Simulation summary

W3Pt on amorphous Al2O3 / r2SCAN with HSE06 band edges (remark: a learned potential made the glass; doubtful) / p-type Schottky barrier 3.803 eV
trigonal silica(10-10) deposited on molybdenum disulfide monolayer / r2SCAN+rVV10 (remark: this method missed its lab check) / out-of-plane ε_∞ of the film 2.43